Calculated properties

O vacancy with added F near the interface of SiO2 on Si0.75Ge0.25(001) strained to Si, z = 1.8 Å into amorphous SiO2, with z = 0 at interface 1; HISS (remark: one site in one model; shallow levels aren't counted; its depth differs with its charge); stable charge with the Fermi level at the VBM of Si0.75Ge0.25 1 e; stable charge with the Fermi level at the CBM of Si0.75Ge0.25 -1 e